Computed values

We ran r²SCAN+rVV10 on AlScMg2Se5 (P-3m1) and found that its magnetic moment per atom is 0.00 μB per atom.